Relaxed structures from a DFT study of Ir on Al's site in GaAlSb2 (P-4m2)

They can include metastable forms and reference structures, such as a clean host or a free molecule. Learned potentials proposed many of the starting structures, and made any amorphous part.

A periodic cell (Al23Ga24IrSb48), relaxed in r2SCAN+rVV10:
96
Lattice="8.6766 0 -12.2576 4.3383 13.0149 -6.1288 8.6766 4.3383 12.2576" pbc="T T T"
Al 10.835 6.493 -15.277
Al 10.865 10.853 -15.315
Sb 15.249 13.211 -13.938
Sb 10.843 8.683 -13.77
Sb 10.834 13.025 -13.78
Ga 13.075 13.068 -12.359
Ga 13.027 8.679 -12.272
Ga 8.695 0.072 -12.17
Sb 8.644 6.512 -10.751
Sb 13.039 10.881 -10.793
Sb 13.011 6.5 -10.747
Sb 8.662 10.854 -10.714
Sb 17.377 15.189 -10.743
Sb 8.57 2.232 -10.566
Ir 10.849 2.174 -9.424
Al 10.825 6.447 -9.242
Al 10.868 10.832 -9.225
Al 15.193 10.846 -9.228
Al 15.19 15.176 -9.224
Al 6.502 10.869 -9.148
Sb 10.797 4.148 -7.808
Sb 10.853 8.631 -7.684
Sb 15.188 8.681 -7.673
Sb 10.864 13.004 -7.661
Sb 15.208 13.006 -7.678
Sb 6.46 4.345 -7.638
Sb 6.499 8.676 -7.643
Sb 6.509 13.046 -7.6
Ga 8.675 4.308 -6.192
Ga 12.969 4.272 -6.233
Ga 13.018 8.665 -6.153
Ga 13.045 13.009 -6.152
Ga 4.334 0.004 -6.113
Ga 4.336 8.681 -6.111
Ga 8.687 8.66 -6.148
Ga 8.702 13.022 -6.11
Ga 17.362 13.007 -6.126
Sb 12.997 6.46 -4.681
Sb 4.328 2.177 -4.594
Sb 8.676 2.165 -4.631
Sb 4.32 6.517 -4.574
Sb 8.678 6.478 -4.64
Sb 8.707 10.832 -4.628
Sb 13.027 10.837 -4.627
Sb 17.36 10.839 -4.594
Sb 4.351 10.864 -4.597
Sb 13.115 15.184 -4.643
Sb 17.39 15.181 -4.613
Al 6.514 2.167 -3.072
Al 6.511 6.506 -3.064
Al 10.853 6.493 -3.107
Al 15.157 6.485 -3.099
Al 10.866 10.848 -3.077
Al 15.185 10.84 -3.064
Al 6.539 10.9 -3.097
Al 11.011 15.168 -3.055
Al 15.239 15.189 -3.064
Al 2.161 2.174 -3.045
Sb 10.853 4.332 -1.557
Sb 10.842 8.665 -1.561
Sb 2.156 4.316 -1.47
Sb 6.487 4.325 -1.502
Sb 15.208 4.365 -1.491
Sb 6.521 8.715 -1.543
Sb 15.159 8.652 -1.543
Sb 10.891 13.008 -1.521
Sb 15.188 13.017 -1.527
Ga 8.686 13.05 -0.054
Ga 8.691 4.342 -0.023
Ga 13.008 4.332 -0.014
Ga 8.687 8.676 -0.019
Ga 12.991 8.672 -0.02
Ga 17.311 8.659 0.019
Ga 13.036 13.014 0.021
Ga 17.347 13.033 0.005
Ga 4.319 4.272 0.072
Sb 8.646 6.507 1.507
Sb 12.92 6.503 1.495
Sb 13.009 10.835 1.518
Sb 8.676 10.862 1.476
Sb 13.024 15.188 1.543
Sb 4.446 2.104 1.677
Al 10.834 10.856 3.048
Al 6.492 6.501 3.06
Al 10.792 6.509 3.069
Al 15.019 6.52 3.088
Al 15.166 10.845 3.07
Al 10.859 15.204 3.089
Sb 6.525 4.325 4.592
Sb 10.844 4.34 4.612
Sb 10.83 8.687 4.6
Sb 10.852 13.016 4.606
Ga 8.678 4.337 6.143
Ga 8.67 8.679 6.128
Ga 12.983 8.695 6.153
Sb 8.675 6.51 7.655

A periodic cell (Al23Ga24IrSb48, charge -2, atomic moments summing to 1.2 μB), relaxed in r2SCAN+rVV10:
96
Lattice="8.6766 0 -12.2576 4.3383 13.0149 -6.1288 8.6766 4.3383 12.2576" pbc="T T T"
Al 10.848 6.483 -15.273
Al 10.876 10.854 -15.307
Sb 15.193 13.181 -13.925
Sb 10.846 8.679 -13.762
Sb 10.857 13.026 -13.77
Ga 13.096 13.014 -12.319
Ga 8.654 0.058 -12.209
Ga 8.647 4.281 -12.207
Ga 8.676 8.669 -12.231
Ga 13.022 8.667 -12.237
Ga 8.69 13.014 -12.248
Sb 17.353 15.177 -10.771
Sb 8.677 6.491 -10.725
Sb 12.996 6.493 -10.728
Sb 8.669 10.848 -10.713
Sb 13.021 10.852 -10.745
Sb 8.629 2.168 -10.625
Ir 10.839 2.168 -9.372
Al 6.511 6.5 -9.179
Al 10.839 6.453 -9.162
Al 10.862 10.838 -9.194
Al 15.188 10.833 -9.2
Al 6.506 10.872 -9.148
Sb 10.842 4.168 -7.795
Sb 10.84 8.664 -7.657
Sb 10.856 13.012 -7.663
Sb 15.199 13.012 -7.665
Sb 6.51 4.329 -7.639
Sb 6.51 8.676 -7.636
Sb 15.181 8.671 -7.644
Sb 6.514 13.033 -7.588
Ga 8.748 4.335 -6.187
Ga 12.934 4.332 -6.187
Ga 4.348 4.335 -6.111
Ga 4.34 8.682 -6.104
Ga 8.686 8.684 -6.108
Ga 13.004 8.675 -6.124
Ga 13.028 13.02 -6.147
Ga 17.358 13.009 -6.122
Ga 8.713 13.081 -6.079
Sb 4.34 2.166 -4.583
Sb 8.679 2.165 -4.643
Sb 4.33 6.505 -4.582
Sb 8.677 6.498 -4.617
Sb 13.011 6.497 -4.621
Sb 17.362 10.842 -4.584
Sb 4.359 10.862 -4.599
Sb 8.673 10.864 -4.609
Sb 13.01 10.857 -4.613
Sb 13.087 15.186 -4.619
Sb 17.393 15.186 -4.603
Al 6.538 2.168 -3.072
Al 10.847 2.162 -3.1
Al 6.522 6.513 -3.061
Al 10.846 6.52 -3.078
Al 15.161 6.51 -3.061
Al 15.172 10.849 -3.063
Al 10.838 10.868 -3.065
Al 10.931 15.184 -3.072
Al 15.229 15.185 -3.06
Al 2.175 2.17 -3.024
Al 6.52 10.898 -3.036
Sb 10.851 4.335 -1.551
Sb 2.169 4.321 -1.458
Sb 6.512 4.338 -1.529
Sb 15.181 4.334 -1.528
Sb 6.502 8.69 -1.526
Sb 10.828 8.688 -1.53
Sb 15.175 8.682 -1.524
Sb 10.846 13.027 -1.507
Sb 15.188 13.016 -1.511
Ga 8.606 13.009 -0.056
Ga 8.69 4.336 -0.019
Ga 13.009 4.337 -0.014
Ga 8.663 8.673 0.007
Ga 12.996 8.675 -0.01
Ga 13.011 13.012 0.013
Ga 4.367 4.281 0.056
Sb 8.641 6.497 1.523
Sb 12.945 6.505 1.515
Sb 8.681 10.85 1.516
Sb 13.014 10.837 1.535
Sb 13.019 15.185 1.546
Sb 4.379 2.169 1.644
Al 6.48 6.491 3.076
Al 10.799 6.504 3.07
Al 15.102 6.509 3.057
Al 10.838 10.839 3.072
Al 10.819 15.184 3.056
Sb 6.501 4.325 4.622
Sb 10.847 4.337 4.62
Sb 10.846 8.672 4.623
Sb 10.852 13.015 4.612
Ga 8.668 4.341 6.145
Ga 8.672 8.67 6.146
Sb 8.681 6.507 7.682

A periodic cell (Al23Ga24IrSb48, charge -1, atomic moments summing to 0.6 μB), relaxed in r2SCAN+rVV10 with forces of up to 0.11 eV/Å left:
96
Lattice="8.6766 0 -12.2576 4.3383 13.0149 -6.1288 8.6766 4.3383 12.2576" pbc="T T T"
Al 10.838 6.479 -15.261
Al 10.864 10.847 -15.31
Sb 15.195 13.134 -13.98
Sb 10.842 8.677 -13.762
Sb 10.832 13.016 -13.771
Ga 13.081 13.039 -12.354
Ga 13.023 8.67 -12.252
Ga 8.657 0.051 -12.182
Ga 8.647 4.279 -12.178
Ga 8.673 8.675 -12.234
Ga 8.675 13.011 -12.232
Sb 13.024 10.874 -10.772
Sb 17.352 15.178 -10.78
Sb 8.662 6.498 -10.725
Sb 13.001 6.506 -10.73
Sb 8.665 10.843 -10.704
Sb 8.567 2.161 -10.563
Ir 10.819 2.169 -9.375
Al 6.499 6.501 -9.177
Al 10.837 6.515 -9.189
Al 15.186 10.847 -9.22
Al 10.864 10.866 -9.2
Al 15.185 15.175 -9.231
Al 6.502 10.871 -9.139
Sb 10.858 4.222 -7.852
Sb 10.851 8.692 -7.658
Sb 15.188 8.684 -7.66
Sb 15.202 13.009 -7.671
Sb 6.49 4.331 -7.639
Sb 6.502 8.672 -7.636
Sb 6.505 13.038 -7.581
Sb 10.838 13.028 -7.635
Ga 8.743 4.312 -6.221
Ga 12.956 4.315 -6.216
Ga 4.327 4.342 -6.109
Ga 4.329 8.668 -6.111
Ga 8.687 8.669 -6.129
Ga 13.019 8.678 -6.134
Ga 13.035 13.012 -6.146
Ga 17.359 13.006 -6.12
Ga 8.686 13.067 -6.047
Sb 8.682 2.161 -4.651
Sb 4.328 2.167 -4.585
Sb 4.317 6.498 -4.575
Sb 8.681 6.471 -4.642
Sb 13.004 6.48 -4.649
Sb 4.344 10.839 -4.604
Sb 8.686 10.835 -4.612
Sb 13.03 10.844 -4.611
Sb 17.361 10.836 -4.582
Sb 13.106 15.181 -4.632
Sb 17.387 15.179 -4.608
Al 6.526 2.167 -3.077
Al 6.515 6.48 -3.067
Al 10.845 6.509 -3.091
Al 15.159 6.504 -3.074
Al 6.518 10.837 -3.075
Al 10.855 10.857 -3.072
Al 15.233 15.187 -3.055
Al 2.165 2.174 -3.022
Al 15.185 10.843 -3.046
Al 10.996 15.184 -3.044
Sb 10.839 4.331 -1.558
Sb 6.487 4.318 -1.51
Sb 15.186 4.346 -1.516
Sb 6.508 8.664 -1.537
Sb 10.832 8.676 -1.546
Sb 15.177 8.662 -1.513
Sb 10.876 13.015 -1.514
Sb 15.19 13.017 -1.51
Sb 2.16 4.312 -1.44
Ga 8.629 13.033 -0.093
Ga 8.679 4.339 -0.02
Ga 12.996 4.329 -0.018
Ga 8.67 8.675 -0.008
Ga 12.991 8.672 -0.012
Ga 13.026 13.01 0.027
Ga 4.338 4.277 0.093
Sb 8.636 6.501 1.513
Sb 12.911 6.497 1.5
Sb 13.012 10.83 1.533
Sb 8.666 10.864 1.479
Sb 13.02 15.183 1.549
Sb 4.413 2.169 1.722
Al 6.484 6.503 3.072
Al 10.782 6.507 3.073
Al 15.021 6.506 3.084
Al 10.823 10.849 3.051
Al 10.825 15.192 3.062
Sb 6.524 4.335 4.615
Sb 10.846 4.339 4.619
Sb 10.836 8.68 4.607
Sb 10.844 13.012 4.601
Ga 8.673 8.676 6.14
Ga 8.679 4.341 6.153
Sb 8.678 6.508 7.673

A periodic cell (Al23Ga24IrSb48, charge +1, atomic moments summing to 0.6 μB), relaxed in r2SCAN+rVV10:
96
Lattice="8.6766 0 -12.2576 4.3383 13.0149 -6.1288 8.6766 4.3383 12.2576" pbc="T T T"
Sb 15.169 13.156 -13.853
Sb 10.843 8.677 -13.789
Sb 10.837 13.014 -13.781
Ga 13.013 8.674 -12.269
Ga 13.01 13.048 -12.274
Ga 8.706 4.343 -12.245
Sb 13.027 10.854 -10.764
Sb 8.664 6.514 -10.743
Sb 13.017 6.494 -10.744
Sb 8.671 10.844 -10.741
Sb 17.361 15.195 -10.719
Sb 8.797 2.173 -10.649
Al 6.542 2.177 -9.162
Ir 10.906 2.219 -9.209
Al 10.838 6.466 -9.217
Al 10.853 10.821 -9.224
Al 15.18 10.851 -9.205
Sb 10.763 4.244 -7.659
Sb 10.849 8.646 -7.66
Sb 6.506 8.68 -7.657
Sb 15.183 8.675 -7.672
Sb 6.514 13.012 -7.671
Sb 10.874 12.994 -7.68
Sb 15.19 13.014 -7.658
Sb 6.491 4.352 -7.647
Ga 8.699 12.972 -6.186
Ga 12.993 4.314 -6.148
Ga 8.627 4.354 -6.093
Ga 8.677 8.67 -6.141
Ga 13.021 8.673 -6.142
Ga 4.385 13.024 -6.108
Ga 13.026 13.005 -6.134
Ga 17.354 13.015 -6.131
Sb 4.327 2.173 -4.62
Sb 8.668 2.177 -4.597
Sb 4.329 6.51 -4.611
Sb 8.665 6.527 -4.585
Sb 13 6.495 -4.628
Sb 4.33 10.845 -4.612
Sb 8.689 10.843 -4.622
Sb 13.026 10.831 -4.607
Sb 17.348 10.839 -4.616
Sb 12.983 15.179 -4.621
Sb 17.337 15.179 -4.608
Al 6.493 2.167 -3.072
Al 10.843 2.171 -3.063
Al 6.485 6.531 -3.059
Al 10.845 6.505 -3.065
Al 15.178 6.494 -3.076
Al 10.854 10.835 -3.072
Al 15.196 10.833 -3.057
Al 6.513 10.893 -3.101
Al 19.513 10.854 -3.075
Al 15.159 15.184 -3.071
Al 19.511 15.188 -3.07
Sb 2.166 4.337 -1.539
Sb 6.508 4.342 -1.527
Sb 10.853 4.338 -1.525
Sb 15.202 4.354 -1.497
Sb 6.509 8.723 -1.528
Sb 10.859 8.671 -1.525
Sb 15.193 8.65 -1.511
Sb 10.848 13.008 -1.537
Sb 15.178 13.011 -1.533
Ga 4.322 4.334 -0.016
Ga 8.679 4.339 -0.008
Ga 13.02 4.336 0.006
Ga 8.684 8.679 -0.012
Ga 13.022 8.673 0.006
Ga 13.018 13.012 -0.003
Ga 17.351 13.026 -0.017
Ga 8.684 13.062 -0.021
Sb 4.255 2.113 1.495
Sb 8.691 6.508 1.511
Sb 13.052 6.505 1.525
Sb 13.007 10.845 1.518
Sb 8.653 10.863 1.485
Sb 13.006 15.184 1.508
Al 6.515 6.505 3.049
Al 10.827 10.866 3.04
Al 15.175 15.178 3.05
Al 6.467 2.158 3.059
Al 10.864 6.511 3.059
Al 15.175 10.851 3.06
Al 10.865 15.196 3.083
Sb 6.483 4.332 4.584
Sb 10.835 4.339 4.595
Sb 10.826 8.688 4.581
Sb 10.842 13.016 4.603
Ga 8.66 4.336 6.114
Ga 13.001 4.339 6.126
Ga 8.666 8.675 6.116
Ga 12.985 8.686 6.119
Ga 13.016 13.013 6.119
Sb 8.665 6.503 7.635
Al 10.835 6.506 9.177

A periodic cell (Al23Ga24IrSb48, charge -1, atomic moments summing to 0.6 μB), relaxed in r2SCAN+rVV10:
96
Lattice="8.6766 0 -12.2576 4.3383 13.0149 -6.1288 8.6766 4.3383 12.2576" pbc="T T T"
Al 10.869 10.855 -15.324
Sb 10.856 8.681 -13.781
Sb 10.88 13.043 -13.807
Ga 13.118 13.09 -12.363
Ga 8.687 8.687 -12.26
Ga 8.669 0.088 -12.231
Ga 13.016 8.675 -12.241
Sb 13.048 10.898 -10.79
Sb 8.677 2.289 -10.745
Sb 8.668 6.52 -10.745
Sb 12.987 6.496 -10.716
Sb 8.688 10.864 -10.74
Sb 17.363 15.188 -10.741
Ir 10.735 2.092 -9.257
Al 6.511 6.507 -9.192
Al 10.819 6.456 -9.178
Al 15.179 10.84 -9.19
Al 6.52 10.861 -9.183
Al 10.876 10.858 -9.225
Al 15.193 15.178 -9.204
Sb 10.808 4.177 -7.776
Sb 6.505 4.342 -7.653
Sb 10.851 8.666 -7.682
Sb 10.845 13.02 -7.666
Sb 6.518 8.682 -7.649
Sb 15.171 8.67 -7.649
Sb 6.507 13.025 -7.629
Sb 15.189 13.016 -7.649
Ga 8.701 4.346 -6.165
Ga 12.923 4.317 -6.185
Ga 4.367 0.013 -6.148
Ga 4.349 4.344 -6.119
Ga 4.356 8.71 -6.111
Ga 8.692 8.668 -6.131
Ga 12.997 8.669 -6.132
Ga 8.681 13.032 -6.104
Ga 13.009 13.028 -6.145
Ga 17.359 13.013 -6.123
Sb 4.342 2.177 -4.603
Sb 8.69 2.189 -4.623
Sb 4.345 6.527 -4.597
Sb 8.667 6.496 -4.602
Sb 12.989 6.493 -4.626
Sb 8.685 10.833 -4.617
Sb 17.356 10.847 -4.597
Sb 4.361 10.9 -4.601
Sb 12.991 10.862 -4.629
Sb 13.009 15.186 -4.597
Sb 17.361 15.188 -4.596
Al 2.168 2.164 -3.058
Al 6.518 2.172 -3.072
Al 2.177 6.496 -3.051
Al 10.838 6.503 -3.064
Al 15.153 6.497 -3.085
Al 10.839 10.848 -3.063
Al 6.534 10.872 -3.056
Al 15.156 10.864 -3.098
Al 15.187 15.183 -3.063
Al 6.499 6.487 -3.031
Al 10.841 15.16 -3.042
Sb 15.112 8.695 -1.583
Sb 6.693 13.101 -1.602
Sb 2.147 4.329 -1.502
Sb 6.45 4.306 -1.474
Sb 10.83 4.331 -1.522
Sb 15.178 4.343 -1.523
Sb 6.5 8.681 -1.514
Sb 10.817 8.677 -1.523
Sb 10.873 13.002 -1.494
Sb 15.193 13.015 -1.522
Ga 17.268 8.723 -0.064
Ga 8.656 4.328 0
Ga 13.004 4.334 -0.007
Ga 8.661 8.668 0.015
Ga 12.982 8.675 -0.01
Ga 8.72 12.976 0.049
Ga 13.035 13.008 0.011
Ga 4.263 4.252 0.109
Sb 8.656 6.5 1.532
Sb 12.984 6.511 1.514
Sb 13.019 10.841 1.53
Sb 13.023 15.185 1.535
Sb 8.696 10.814 1.572
Sb 4.235 2.069 1.695
Al 15.172 6.534 3.028
Al 6.486 6.487 3.074
Al 10.828 6.501 3.065
Al 10.867 10.833 3.093
Al 10.842 15.185 3.068
Sb 6.482 4.324 4.62
Sb 10.847 4.338 4.612
Sb 10.853 8.666 4.624
Sb 10.858 13.021 4.621
Ga 8.665 4.333 6.128
Ga 8.671 8.673 6.129
Sb 8.669 6.509 7.658

A periodic cell (Al11Ga12IrSb24, charge +2), relaxed in HSE06:
48
Lattice="-4.3383 -8.6766 -6.1288 4.3383 -8.6766 6.1288 -8.6766 4.3383 6.1288" pbc="T T T"
Al -6.472 -6.487 -3.002
Ir -2.152 -6.506 -2.973
Sb -2.184 -8.674 -1.593
Sb -2.195 -4.35 -1.582
Sb -2.144 -13.024 -1.49
Sb -6.515 -8.678 -1.538
Sb -6.539 -4.293 -1.499
Ga -4.329 -13.008 0
Ga -4.368 -8.655 -0.006
Ga -12.96 -4.366 -0.004
Ga -8.737 -4.362 0.004
Ga -4.372 -4.351 0
Sb -4.308 -10.837 1.504
Sb -0.007 -10.827 1.531
Sb -8.671 -6.52 1.512
Sb -4.325 -6.507 1.526
Sb -0.011 -6.518 1.539
Sb -4.372 -2.169 1.521
Sb -0.045 -2.187 1.508
Sb 0.158 -15.176 1.623
Sb -8.816 -2.154 1.592
Al -6.489 -10.82 3.031
Al -10.855 -6.566 2.99
Al -6.506 -6.489 3.047
Al -2.172 -10.817 3.076
Al -2.175 -6.501 3.083
Al -6.543 -2.182 3.098
Al -2.202 -2.175 3.068
Sb -6.502 -12.992 4.563
Sb -6.487 -8.667 4.574
Sb -2.168 -8.674 4.631
Sb -6.489 -4.349 4.604
Sb -2.153 -4.334 4.599
Sb -6.498 0.007 4.588
Sb 2.183 -8.66 4.652
Ga 0.001 -8.672 6.147
Ga -8.611 -8.635 6.126
Ga -4.362 -8.631 6.125
Ga -8.666 -4.314 6.093
Ga -4.313 -4.319 6.122
Ga -8.664 -0.041 6.093
Ga -4.34 -0.019 6.121
Sb -4.29 -6.488 7.657
Sb 0.065 -6.496 7.653
Sb -4.333 -2.168 7.654
Al -6.477 -6.444 9.133
Al -2.114 -6.509 9.185
Al -6.498 -2.166 9.178

A periodic cell (Al11Ga12IrSb24, charge +1, net moment 1 μB), relaxed in HSE06:
48
Lattice="-4.3383 -8.6766 -6.1288 4.3383 -8.6766 6.1288 -8.6766 4.3383 6.1288" pbc="T T T"
Ga -4.321 -8.656 -6.1
Al -6.578 -6.483 -3.022
Sb -2.172 -8.597 -1.625
Sb -2.192 -4.422 -1.615
Sb -2.157 -13.001 -1.502
Sb -6.518 -8.673 -1.543
Sb -6.554 -4.299 -1.503
Ga -4.346 -12.999 -0.004
Ga -4.344 -8.644 -0.036
Ga -4.354 -4.357 -0.033
Ga -8.715 -4.327 0.056
Sb -4.33 -10.824 1.499
Sb -0.035 -10.817 1.516
Sb -8.65 -6.519 1.531
Sb -4.34 -6.502 1.517
Sb -0.016 -6.512 1.535
Sb -4.304 -2.177 1.498
Sb -0.014 -2.18 1.486
Sb 0.019 -15.166 1.67
Sb -8.69 -2.162 1.667
Al -10.845 -6.519 3
Ir -10.844 -2.162 3.034
Al -6.493 -10.821 3.062
Al -2.191 -10.816 3.075
Al -6.494 -6.505 3.084
Al -2.185 -6.504 3.075
Al 2.164 -6.499 3.058
Al -6.434 -2.182 3.089
Al -2.158 -2.17 3.057
Sb -6.505 -12.978 4.619
Sb -6.5 -8.678 4.627
Sb -2.188 -8.67 4.633
Sb 2.167 -8.669 4.638
Sb -6.48 -4.342 4.615
Sb -2.168 -4.332 4.593
Sb -6.492 0.001 4.597
Ga -0.013 -8.666 6.142
Ga -8.685 -4.304 6.079
Ga -4.317 -4.328 6.144
Ga -8.687 -0.04 6.074
Ga -4.333 -0.014 6.134
Ga -8.654 -8.661 6.158
Ga -4.357 -8.671 6.183
Sb -4.325 -6.495 7.68
Sb -0.026 -6.488 7.652
Sb -4.335 -2.166 7.672
Al -6.522 -6.481 9.15
Al -2.166 -6.489 9.227

A periodic cell (Al11Ga12IrSb24), relaxed in HSE06:
48
Lattice="-4.3383 -8.6766 -6.1288 4.3383 -8.6766 6.1288 -8.6766 4.3383 6.1288" pbc="T T T"
Ga -4.344 -8.628 -6.071
Al -6.695 -6.487 -3.022
Sb -2.158 -8.498 -1.702
Sb -2.187 -4.532 -1.696
Sb -2.158 -12.992 -1.512
Sb -6.515 -8.679 -1.546
Sb -6.562 -4.308 -1.504
Ga -4.299 -8.637 -0.078
Ga -4.316 -4.385 -0.082
Ga -8.658 -8.694 0.02
Ga -0.003 -13.042 0.063
Ga -8.689 -4.294 0.109
Sb -4.34 -10.814 1.488
Sb -0.051 -10.818 1.494
Sb -8.628 -6.524 1.548
Sb -4.345 -6.51 1.511
Sb -0.007 -6.519 1.52
Sb -4.222 -2.198 1.454
Sb 0.025 -2.193 1.459
Sb -0.126 -15.175 1.721
Sb -8.559 -2.17 1.751
Ir -10.855 -2.17 2.833
Al 2.121 -10.868 3.03
Al -10.829 -6.484 3.013
Al -2.107 -2.17 3.039
Al -6.486 -10.831 3.085
Al -2.199 -10.827 3.067
Al -6.476 -6.525 3.113
Al -2.18 -6.515 3.06
Al 2.157 -6.506 3.065
Al -6.3 -2.189 3.081
Sb -2.204 -8.676 4.625
Sb 2.167 -8.69 4.623
Sb -6.465 -4.34 4.621
Sb -2.173 -4.336 4.581
Sb -6.477 -0.016 4.604
Sb -6.497 -12.978 4.664
Sb -6.499 -8.696 4.667
Ga -8.711 -4.303 6.046
Ga -8.717 -0.056 6.034
Ga -0.018 -8.671 6.125
Ga -0.014 -4.322 6.118
Ga -4.342 -8.719 6.232
Ga -4.312 -4.342 6.157
Sb -0.109 -6.493 7.641
Sb -4.351 -6.507 7.695
Sb -4.33 -2.173 7.685
Al -2.21 -6.485 9.259

A periodic cell (Al11Ga12IrSb24, charge -1, net moment 1 μB), relaxed in HSE06:
48
Lattice="-4.3383 -8.6766 -6.1288 4.3383 -8.6766 6.1288 -8.6766 4.3383 6.1288" pbc="T T T"
Al -6.614 -6.497 -3.059
Sb -2.156 -8.446 -1.598
Sb -2.175 -4.561 -1.635
Sb -2.184 -12.954 -1.546
Sb -6.501 -8.66 -1.521
Sb -6.528 -4.331 -1.511
Ga -0.013 -17.297 0.04
Ga -0.037 -13.039 0.023
Ga -8.67 -8.662 0.019
Ga -4.289 -8.66 -0.023
Ga -0.04 -8.662 -0.021
Ga -4.301 -4.369 -0.044
Ga -0.045 -4.359 -0.05
Ga -8.665 -4.276 0.077
Sb -4.345 -10.838 1.527
Sb -0.022 -10.848 1.508
Sb -4.354 -6.504 1.538
Sb 0.013 -6.503 1.53
Sb -4.258 -2.179 1.492
Sb 0.02 -2.157 1.49
Sb -0.082 -15.148 1.628
Sb -8.654 -6.491 1.555
Sb -8.624 -2.137 1.674
Ir -10.874 -2.174 2.877
Al 2.138 -10.933 3.056
Al -6.5 -10.837 3.096
Al -2.174 -10.847 3.069
Al -6.495 -6.509 3.117
Al -2.167 -6.495 3.056
Al 2.16 -6.495 3.081
Al -10.843 -6.398 3.059
Al -6.393 -2.167 3.059
Al -2.124 -2.148 3.061
Sb -2.175 -8.665 4.59
Sb 2.175 -8.711 4.597
Sb -6.499 -4.319 4.622
Sb -2.181 -4.325 4.595
Sb -6.496 -0.002 4.609
Sb -6.498 -12.994 4.654
Sb -6.509 -8.684 4.653
Ga -0.004 -8.675 6.119
Ga -0.013 -4.324 6.126
Ga -4.317 -8.717 6.179
Ga -4.34 -4.332 6.155
Sb -0.078 -6.501 7.647
Sb -4.356 -6.515 7.673
Sb -4.336 -2.155 7.681
Al -2.207 -6.489 9.235

A periodic cell (Al11Ga12IrSb24, charge -2, net moment 2 μB), relaxed in HSE06:
48
Lattice="-4.3383 -8.6766 -6.1288 4.3383 -8.6766 6.1288 -8.6766 4.3383 6.1288" pbc="T T T"
Al -6.577 -6.507 -3.082
Al -2.163 -10.787 -3.033
Sb -2.157 -8.514 -1.653
Sb -2.16 -4.5 -1.654
Sb -2.178 -12.998 -1.539
Sb -6.494 -8.661 -1.518
Sb -6.501 -4.352 -1.525
Ga -4.263 -4.339 -0.057
Ga -0.032 -17.302 0.039
Ga -0.034 -13.076 0.045
Ga -8.672 -8.662 0.01
Ga -4.259 -8.676 -0.042
Ga -0.07 -8.69 -0.043
Ga -0.072 -4.322 -0.04
Ga -8.641 -4.282 0.063
Sb -0.012 -10.861 1.51
Sb -4.347 -10.844 1.53
Sb -4.343 -6.502 1.51
Sb 0.009 -6.508 1.494
Sb -4.269 -2.172 1.511
Sb 0.037 -2.153 1.512
Sb -0.04 -15.194 1.618
Sb -8.662 -6.5 1.552
Sb -8.636 -2.167 1.651
Ir -10.855 -2.167 2.899
Al -2.159 -6.503 3.038
Al -6.504 -10.85 3.099
Al -2.167 -10.864 3.066
Al 2.126 -10.902 3.096
Al -6.487 -6.517 3.095
Al 2.149 -6.504 3.064
Al -6.419 -2.159 3.056
Al -2.12 -2.142 3.062
Sb -6.51 -8.687 4.649
Sb -2.175 -8.67 4.581
Sb 2.158 -8.689 4.584
Sb -6.509 -4.326 4.608
Sb -2.18 -4.333 4.588
Sb -6.514 -0.001 4.616
Sb -6.502 -13.007 4.657
Ga -0.008 -8.676 6.121
Ga -4.347 -4.35 6.145
Ga -0.012 -4.336 6.128
Ga -4.316 -8.735 6.186
Sb -4.374 -6.521 7.676
Sb -0.077 -6.507 7.655
Sb -4.335 -2.166 7.668
Al -2.217 -6.493 9.232

A periodic cell (Al11Ga12IrSb24, charge -4), relaxed in HSE06:
48
Lattice="-4.3383 -8.6766 -6.1288 4.3383 -8.6766 6.1288 -8.6766 4.3383 6.1288" pbc="T T T"
Al -6.437 -6.523 -3.157
Al -2.2 -10.779 -2.99
Sb -2.229 -13.019 -1.571
Sb -2.169 -8.543 -1.619
Sb -2.152 -4.47 -1.636
Sb -6.444 -4.39 -1.558
Sb -6.486 -8.635 -1.503
Ga -0.08 -17.272 0.003
Ga -0.07 -13.144 0.003
Ga -4.246 -8.719 -0.011
Ga -0.102 -8.74 -0.02
Ga -8.691 -8.625 -0.003
Ga -8.604 -4.255 0.018
Ga -4.233 -4.298 -0.039
Ga -0.104 -4.239 -0.009
Sb 0.009 -6.488 1.43
Sb -0.002 -10.933 1.494
Sb -4.347 -6.496 1.494
Sb 0.148 -15.215 1.585
Sb -4.367 -10.89 1.564
Sb -8.707 -6.468 1.553
Sb -8.789 -2.166 1.614
Sb -4.338 -2.129 1.551
Sb 0.008 -2.089 1.552
Al -2.145 -10.899 3.05
Al -2.143 -6.491 2.998
Al 2.117 -6.502 3.027
Ir -10.839 -2.174 3.044
Al -6.554 -2.127 3.02
Al -6.527 -10.875 3.113
Al 2.102 -10.912 3.113
Al -6.505 -6.511 3.066
Al -2.163 -2.109 3.077
Sb -2.16 -8.666 4.52
Sb 2.113 -8.681 4.533
Sb -6.518 -13.041 4.649
Sb -6.525 -8.677 4.617
Sb -6.557 -4.312 4.583
Sb -2.203 -4.33 4.578
Sb -6.554 0.015 4.615
Ga -4.3 -8.761 6.142
Ga -0.023 -8.667 6.106
Ga -4.39 -4.358 6.126
Ga -0.035 -4.36 6.132
Sb -4.345 -2.159 7.647
Sb -4.404 -6.536 7.655
Sb -0.042 -6.522 7.667
Al -2.225 -6.496 9.198
